DFT results

We ran HSE06 on carbon in an interstitial position in rhombohedral YOF (space group R3̄m) (with the pure elements as reservoirs) (remark: a lower state may be missing; not checked against measurements) and found that its formation energy with Fermi level in mid gap is 5.66 eV, its most stable charge with Fermi level in mid gap is 2 e, its formation energy with Fermi level at valence band top (charge +4) is -6.71 eV, its formation energy with Fermi level at valence band top (charge +2) is -0.97 eV, its formation energy with Fermi level at valence band top (charge +1) is 2.36 eV and its formation energy with Fermi level at valence band top (charge 0) is 6.41 eV.
When the reaction Rh(acac)(cod)* + O* → Rh(CH3C(O)CHC(CH2)O)(cod)* + OH* on Rh(211) (acac: acetylacetonate, cod: 1,5-cyclooctadiene) is calculated with rev-vdW-DF2 (remark: this method missed its lab check), the activation barrier from the separately adsorbed reactants is 0.97 eV.
We ran rev-vdW-DF2//r2SCAN+rVV10 on the removal of one surface atom as SiH(g) on Si(100) 2×1 with both atoms of every dimer bearing one H (1.18 nm² cell) (remark: not checked against measurements; an upper bound) and found that its removal energy (at the easiest site found, with any ligands taken from the surface) is 6.48 eV.
We ran HSE06-D3//r2SCAN+rVV10 on AlMe2Cl adsorbed on amorphous HfO2 with 6.7 F per nm² (coverage 0.84 per nm², intact) (remark: not checked against measurements; one small patch, and a learned potential made the glass; counts from the monomer, though the vapour can be largely dimers; the surface is metastable, as it has a lower form) and found that its adsorption energy (negative if bound) is -2.16 eV.
We ran DD-PBE0 on F on O's site in amorphous In-Ga-Zn oxide (In:Ga:Zn = 3:1:1) (at an O site originally bonded to Ga at 2.00 Å, In at 2.19 Å, In at 2.32 Å, In at 2.34 Å) (remark: a learned potential made the glass; not checked against measurements; one site in one model) and found that its transition level below conduction band (+1/-1) is -0.41 eV.
We ran transition-state theory on r2SCAN+rVV10 on the reaction Mo(CO)5* + H2 → Mo(CO)4(H2)* + CO on Cu2O(100) with 5.6 bridging OH per nm² (a model of copper's native oxide), carrying the product of Mo(CO)6 → Mo(CO)5* + CO (1.43 nm² cell, gas at 10 Pa) (remark: not checked against measurements; a lower path may exist; the ligand could probably leave far faster unaided) and found that its log10 of the net rate per site in s⁻¹, ignoring competing reactions (150 °C) is -7.7, its log10 of the net rate per site in s⁻¹, ignoring competing reactions (250 °C) is -5.1, its log10 of the net rate per site in s⁻¹, ignoring competing reactions (350 °C) is -3.4 and its log10 of the net rate per site in s⁻¹, ignoring competing reactions (450 °C) is -2.1.
We ran RPBE + harmonic transition-state theory on rescaled r2SCAN geometries and vibrations on diffusion of interstitial boron in RuSi (space group Pm3̄m) (under 1 bar each of B2H6 and H2, as if the solution stayed dilute and no compound formed) (remark: not checked against measurements) and found that its log10 of the permeability in atoms/(m s) (100 °C) is -25.1, its log10 of the permeability in atoms/(m s) (400 °C) is -1.5 and its log10 of the permeability in atoms/(m s) (800 °C) is 9.6.
We ran PBEsol on randomly distributed substitutional H on N sites in Ta₂N (space group P3̄m1) (6.1 per 100 lattice sites, or 18% of the N sites) and found that its shortest distance from H to the nearest H is 2.96 Å, its shortest distance from H to the nearest N is 2.98 Å, its shortest distance from H to the nearest Ta is 2.12 Å, its shortest distance from N to the nearest N is 3.01 Å, its shortest distance from N to the nearest Ta is 2.13 Å and its shortest distance from Ta to the nearest Ta is 2.91 Å.
We ran ωB97M-V//r2SCAN+rVV10 on the reaction O-H* + SiMe2(C2H4CF3)(NMe2) → O-SiMe2(C2H4CF3)* + HNMe2 (SiMe2(C2H4CF3)(NMe2) = (dimethylamino)dimethyl(3,3,3-trifluoropropyl)silane) on amorphous Al2O3 with 7.2 OH per nm² (1.11 nm² cell) (remark: r2SCAN+rVV10 missed its lab check on barriers; a higher saddle may lie on the way; one patch of a glass that a learned potential made; the saddle covers only part of the step; the slab has a lower form) and found that its activation barrier (from the adsorbed state) is 0.87 eV and its transition-state energy (relative to the separated reactants) is -0.72 eV.
We ran rev-vdW-DF2 on F atom adsorbed on the surface of a freestanding 1T-ZrSe₂ monolayer (remark: depends on the cell's size; the same atoms are lower as another defect; such values missed their lab check) and found that its transition level above valence band (+1/0) is -0.84 eV, its transition level below conduction band (+1/0) is 1.30 eV and its transition level relative to the vacuum level (+1/0) is -6.60 eV.
We ran PBE0-D3(BJ) on r2SCAN+rVV10 geometries on one Ne atom in borophosphosilicate glass with a 3:2:14 molar ratio of boron to phosphorus to silicon (model composition Si₂₈B₆P₄O₇₅) (at one cell's lowest site, centred 2.83 Å from the nearest atom of the undisturbed glass, closest contact Ne to O 2.86 Å) (remark: not checked against measurements; the glass is a bond-switching model) and found that its solution energy (from the free gas, negative if bound) is -0.06 eV.
We ran r2SCAN on an O atom (bonded to 4 In; 3.46 Å from the defect) at interstitial H (charge -1; as a hydroxyl; nearest metals Ga at 2.4 Å, In at 2.6 Å, In at 2.7 Å, In at 2.8 Å and In at 3.2 Å) in amorphous In-Ga-Zn oxide (In:Ga:Zn = 4:1:1) (remark: not checked against measurements; a learned potential made the glass; metals trap two of the electrons, and in HSE06 such forms are almost never as stable as charge +1; includes a lasting rearrangement of the glass; without the cell's charged background, about 0.2 eV higher per unit of positive charge; with the core hole its sign may differ) and found that its initial-state O 1s binding-energy shift (relative to its element's mean in the defect-free film) is 0.10 eV and its initial-state O 1s binding-energy shift (relative to the same atom without the defect) is -0.08 eV.